First-principles data

HSE06 on r2SCAN geometries predicts that a Ga atom (bonded to 4 O; 1.95 Å from the defect) at an O vacancy holding one H (charge +1; as H on metal; the missing O was bonded to 2 Ga and 1 Zn; nearest metals Ga at 1.8 Å, Ga at 2.0 Å, Zn at 2.7 Å, Zn at 2.9 Å and Zn at 3.2 Å) in amorphous InGaZnO4 (cooled at 3 K/ps) (remark: such values missed their lab check; a learned potential made the glass) has a ⁷¹Ga quadrupole coupling constant (C_Q) of 18.2 MHz.